Computed values

| compound | case | functional | remark | shortest bond length Ni-Al [Å] | longest bond length Ni-Al [Å] | shortest bond length Ni-Ni [Å] | longest bond length Ni-Ni [Å] | bond length Ni-I (to the adsorbate) [Å] |
|---|---|---|---|---|---|---|---|---|
| clean NiAl(110) | surface Ni atom (bonded to 6 Al and 4 Ni, and to I of the adsorbate; level with the adsorbate-free surface's top heavy atom) beside intact adsorbed SiI4, at a coverage of 1.08/nm² | r²SCAN+rVV10 | at best metastable, as a reacted form is lower | 2.47 | 2.53 | 2.86 | 2.90 | 2.66 |